First-principles data

DFT (r2SCAN) predicts that S substituting for Si at the (101) twin boundary in C54 TiSi2 (substituting for Si 2.0 Å from the boundary plane, one solute atom per 0.80 nm², with a the shortest axis and c the longest) (remark: not checked against measurements) has an E_seg vs. substitutional solute in bulk TiSi2 (E_seg < 0: segregation favored) of 0.33 eV.